CoAg6Al (P4/mmm), +2.25% biaxial strain in the (001) plane
functional: LDA (VWN)
near-Fermi-level density of states (DOS, window half-width ≈ 0.4 eV): 0.644 states/eV per atom
maximum local spin moment: 1.602 μ_B

HgScAlSe2Te2 (C2)
functional: MACE-MPA-0+D3(BJ) (machine-learned potential)
remark: without LO-TO splitting
highest Γ-point phonon frequency: 307 cm^-1

beta-BiNbO₄
functional: r2SCAN
electron effective mass: 1.06 m_0

Na₂HgMnCl₆ (R3), ferromagnetically ordered
functional: r2SCAN
mean atomic volume: 23.9 Å3/atom

TiTaMo₄ (Cmmm)
functional: LDA
remark: doubtful: it includes the strain energy of another functional's geometry
ΔEf: -0.17 eV/atom

Ta₂NbIr₃Ga₃ (Amm2)
functional: PET-MAD-S 1.6 (machine-learned potential)
B0: 200 GPa

alpha-KrF₂
functional: LDA
mean atomic volume: 15.8 Å3/atom

Ti2W3Ni (C2), at 8 GPa
functional: EAM (force field)
remark: doubtful: it relaxed to a cell whose proportions differ from the given one's by over 8%
mean atomic volume: 15.3 Å3/atom

Ba₂Si₃O₈ (P2₁)
functional: r2SCAN
shortest O–neighbor distance in the first coordination shell: 1.580 Å
distance from O to its farthest first-shell neighbor: 1.670 Å

Co₅CuAl₄ (P4/mmm), at p = 10 GPa
functional: vdW-DF2
mean atomic volume: 11.4 Å3/atom

CrSn2 (P6222), -0.75% biaxial strain in the (0001) plane
functional: r²SCAN+SOC
calculated VBM–CBM gap: 0.00 eV

CsCaP (P4/nmm)
functional: B3LYP
calculated minimum direct energy gap: 3.013 eV